{"formula": "beta-trisilicon tetranitride", "case": "complex of a C atom occupying a Si lattice site and an O atom occupying a N lattice site, charge 0, spin 1/2, on the N site with 3 Si at a mean 1.73 Å, about Cs symmetry, nucleus: Si with 4 N at 1.73 to 1.78 Å, 2.9 Å from the atom with the most spin, mean of 2 alike", "xc": "DD-PBE0 on HSE06 geometries", "remark": "the isotropic part lacks core polarization", "isotropic ²⁹Si hyperfine parameter A_iso [MHz]": -43.1, "anisotropic ²⁹Si hyperfine constant b (A∥ = a + 2b) [MHz]": -3.10}
{"formula": "4H-carborundum", "case": "complex of a P atom occupying a Si lattice site and interstitial H, 4H polytype, charge +1, spin 1/2, on the hexagonal site of Si, about C3v symmetry, nucleus: Si with 4 C at 1.86 to 1.93 Å, 2.65 Å from the atom with the most spin, mean of 3 alike", "xc": "PBEsol on HSE06 geometries", "remark": "this charge is never the stable one; the isotropic part lacks core polarization", "isotropic ²⁹Si hyperfine parameter A_iso [MHz]": -43.5, "anisotropic ²⁹Si hyperfine constant b (A∥ = a + 2b) [MHz]": -0.94}
{"formula": "diamond cubic Si", "sg": "Fd-3m", "case": "Cl on Si's site, charge +2, spin 1/2, about C2v symmetry, nucleus: Si with 3 Si at 2.31 to 2.32 Å, with the most spin, mean of 2 alike", "xc": "PBEsol on HSE06 geometries", "remark": "another electronic state than HSE06's; the isotropic part lacks core polarization", "isotropic ²⁹Si hyperfine parameter A_iso [MHz]": -6.46, "anisotropic ²⁹Si hyperfine constant b (A∥ = a + 2b) [MHz]": -3.35}
{"formula": "α-quartz silicon(IV) oxide", "case": "interstitial C, charge +1, spin 1/2, about C1 symmetry, nucleus: Si with 3 O at 1.58 to 1.59 Å and 1 C at 2.00 Å, 2.64 Å from the atom with the most spin", "xc": "HSE06", "remark": "a lower, rearranged state exists; the isotropic part lacks core polarization", "isotropic ²⁹Si hyperfine parameter A_iso [MHz]": -158, "anisotropic ²⁹Si hyperfine constant b (A∥ = a + 2b) [MHz]": -15.2}